DFT results

CH3NC(CH3)NCH adsorbed on the Rh(111) surface by rev-vdW-DF2 (remark: this method missed its lab check; some starts fell apart, so it may be short-lived) => formation energy w.r.t. CH4(g) + NH3(g) + H2(g) 3.59 eV
single Cu adatom on Al-substituted Ta(110) (Al in 1/4 of the top layer) by r2SCAN+rVV10 (remark: not checked against measurements; the added element's arrangement is assumed) => hopping diffusion barrier E_hop along the lowest-barrier direction 0.533 eV
wz-AlN:Ca,Si with 8.33% Ca and 8.33% Si as percentages of all cation sites, (0001) film, -1% epitaxial strain, one Al40Ca4Si4N48 SQS supercell by r2SCAN+rVV10 (remark: not checked against measurements) => lattice parameter a 3.109 Å, c lattice parameter 5.067 Å
free-standing Hf0.5Zr0.5O2 slab (parent phase: antipolar orthorhombic Pbca, orientation: (100), cation layers: 8), pristine surface, alternating planes of hafnium and zirconium, indexed using lattice parameters 10.0, 5.2 and 5.1 Å by one-shot HSE06 on r2SCAN+rVV10 orbitals and geometries (remark: not checked against measurements) => surface formation energy (mean of both faces) 1.85 J m-2, E − E(bulk monoclinic P21/c) 436.8 meV per cation, bulk energy difference ΔE, parent phase minus monoclinic (P21/c) phase 54.8 meV per cation
CH2CHCH* → CHCHCH* + H* on Hf/N-terminated HfN(100) by rev-vdW-DF2 (remark: this method missed its lab check; the program warned about an electronic state) => activation energy from the adsorbed reactant 0.98 eV
iridium monosilicide (Pnma, orthorhombic), shear displacement by [010] across the (101) plane, slip between adjacent atomic layers 1.69 Å apart, cell setting with b < a < c by DFT-r2SCAN (remark: not checked against measurements) => γ_usf with in-plane atomic positions held fixed and relaxation along the plane normal 1486 mJ/m², fractional slip displacement at the energy maximum, relaxed only along the plane normal 0.5, maximum restoring stress, relaxation along the plane normal only 15.05 GPa
aqueous cleavage of the Si-O bond of SiF2-O in the ring SiF2O(SiH2O)3 (a cluster model of SiO2) by acid hydrolysis with H3O⁺, with 3 extra explicit water molecules and 1 M etchant, via an associative route by LC-ωPBE-D3(BJ)/SMD//B3LYP-D4 (remark: this method missed its lab check; the change with temperature is unreliable; probably too high, as the hydronium must stay beside the bond) => log10 of the Eyring rate constant per bond (s⁻¹) at 80 °C and 1 M etchant -0.7, log10 of the Eyring rate constant per bond (s⁻¹) at 160 °C and 1 M etchant -0.4
IGZO (R3m, rhombohedral), S replacing O (S_O), ordered structure, O site coordinated by 1 Ga and 3 Zn, neutral charge state, directionally averaged by r2SCAN + T-matrix and Boltzmann transport (remark: this method missed its lab check; the real, disordered material conducts heat much less well) => lattice thermal conductivity at 300 K for a defect concentration of 1 × 10¹⁷ cm⁻³ 24.8 W m⁻¹ K⁻¹, κ_lat(300 K) at a defect concentration of 1×10¹⁸ cm⁻³ 24.7 W m⁻¹ K⁻¹, lattice heat conductivity for 1 × 10¹⁹ defects per cubic centimeter at 300 K 24.3 W m⁻¹ K⁻¹, lattice thermal conductivity (LTC) with 1 × 10^20 defects/cm^3 at T = 300 K 21.7 W m⁻¹ K⁻¹, 300 K lattice thermal conductivity at a defect density of 1E21 cm-3 15.4 W m⁻¹ K⁻¹
amorphous ternary oxide containing indium and gallium in a mole ratio of 1 to 5, Ga atom (bonded to 5 O; 3.88 Å from the defect) at an O vacancy (charge +2; the missing O was bonded to 3 Ga; nearest metals Ga at 2.0 Å, Ga at 2.1 Å, Ga at 2.5 Å, In at 3.0 Å and Ga at 3.3 Å) by LAK on r2SCAN geometries (remark: such values missed their lab check; a learned potential made the glass) => ⁷¹Ga quadrupolar coupling constant C_Q -14.8 MHz
Ge(110) slab with H atoms on the remaining surface sites, band of the Ge-H stretch of GeH bonded to three Ge (2 modes per cell) at the reacting site before the step GeH3* → GeH* + H2(g) (at two bonded surface atoms (Ge-GeH3 and Ge-H)), lateral cell size 1.4 nm² by DFT-PBEsol => intensity-weighted mean harmonic frequency 1982 cm-1
an extra Ru atom in amorphous MgSiO3, charge +1, Fermi level at mid-gap, mean over cells' lowest sites by r2SCAN+rVV10 on r2SCAN geometries (remark: not checked against measurements; a learned potential made the glass; the glass settled further in some cells) => solution energy with bulk ruthenium as the reference state 3.49 eV, solution energy (atomic Ru reference) -3.18 eV
alpha-As2Te3 (C2/m), Sn on Te's site, on the 4i site with 3 As neighbours at a mean 2.80 Å by r2SCAN+rVV10 with HSE06 band edges (remark: spin-orbit coupling matters here, and is left out; a charge may not be stable; this method missed its lab check) => (0/−) level relative to the valence band maximum 0.32 eV, (0/−) level's depth below the conduction band minimum 0.44 eV, (−/2−) level relative to the valence band maximum 0.47 eV, (−/2−) level's depth below the conduction band minimum 0.29 eV